Calculated properties

AuZnZr2 (#139) by HSE12 => mean atomic volume 19.1 Å³ per atom
CHf2N2Ti (#107) by r2SCAN => mean atomic volume 11.3 Å³ per atom
AuPdZr2 (#225) by HSE06 => mean atomic volume 19.3 Å³ per atom
Hg5SeTe4 (R3m) by HISS => mean atomic volume 33.4 Å³ per atom
BaInNi (#187) by r2SCAN => mean atomic volume 28.9 Å³ per atom
2H-S2Sn (#164) by HSE06+D3 => mean atomic volume 23.3 Å³ per atom
ordered Hg0.25Zn0.75Se0.25Te0.75 (#25) by PBEsol => mean atomic volume 27.9 Å³ per atom
Hf2Nb2C3N (Pmmm) by PBEsol => mean atomic volume 11.5 Å³ per atom